Task: estimate the r²SCAN-D4 on a saddle from the learned potential OrbMol-v2 result for the gas-phase oxidative addition Ru(PhEt) + SiH4 → RuH(PhEt)(SiH3) (PhEt: ethylbenzene) (remark: not checked against measurements; DFT didn't confirm this saddle).
Answer: electronic energy change from the separated reactants to the transition structure on the singlet potential energy surface 42.7 kJ/mol